First-principles data

With DFT-r2SCAN, we obtain for monoclinic La4RhPt2 (C2/m) a formation energy of -0.95 eV per atom.

With DFT-r2SCAN, we obtain for orthorhombic Ba2CrN3 (Cmcm) a formation energy of -0.95 eV per atom.